DFT results

Q: What does r2SCAN+rVV10 give for triclinic AuSnF₃ (space group P1̄)?
A: The volume is 15.0 Å³/atom.

Q: What does r2SCAN give for monoclinic Nb₄Rh₃B₆ (space group Cc)?
A: The volume is 11.1 Å³/atom.

Task: estimate the r2SCAN result for Co6Ni6H5 (space group P-3m1).
Answer: shear modulus 84 GPa and Young's modulus 224 GPa

Task: estimate the r2SCAN+U result for monoclinic Sr₃NiO₅ (space group C2/m).
Answer: volume 15.7 Å³/atom

Task: estimate the r2SCAN+U result for orthorhombic Al₂VO₅ (space group Cmcm).
Answer: density 3.82 g/cm³ and energy above competing phases 41 meV/atom

Task: estimate the r2SCAN result for cubic CoNi₆Pd (space group Fm3̄m).
Answer: volume 11.2 Å³/atom

Q: What does PBEsol give for hexagonal NbWFe₄ (space group P6₃mc)?
A: The bulk modulus is 259 GPa.

When MgSe (rock salt, Fm-3m) is measured, the electronic permittivity is 5.9.
Q: What does r2SCAN give for wurtzite MgSe (space group P63mc)?
A: The electronic permittivity by r2SCAN is 4.24.

Task: estimate the r2SCAN+U+rVV10 result for orthorhombic Ba₈MgCdSc₂Ru₂Mo₂O₂₄ (space group Pmm2).
Answer: bulk modulus 151 GPa

Q: What does r2SCAN give for monoclinic ScRu₃Ge (space group P2/m)?
A: The formation energy is -0.43 eV/atom.

Q: What does r2SCAN give for monoclinic RuCu₃Si₃ (space group C2/m)?
A: The theoretical band gap is 0.00 eV.

Q: What does r2SCAN give for Ca2Au2O3 (space group C2/m)?
A: The net magnetic moment is 0.00 μB/atom.